Computed values

1. an O vacancy in a stack of monoclinic HfO2(001) between TiN(111) electrodes, 8.4 Å from the electrode's outer plane at interface 1, in the monoclinic HfO2, at a site bonded to 3 Hf, 6.3×10¹³ per cm²: r2SCAN meta-GGA (remark: one site in one model; not checked against measurements) E^f at EF of the metal electrode, vs. O₂ molecules 6.77 eV, ΔE_scav for this O taking an inner N site of the electrode, with the N displaced towards or into the interface, negative if favorable 6.70 eV, energy change on transferring O from this site to a pre-existing N vacancy in the gate metal (negative if favorable) 1.93 eV, energy to move O from this site to the nearer interface (negative if favorable) 1.43 eV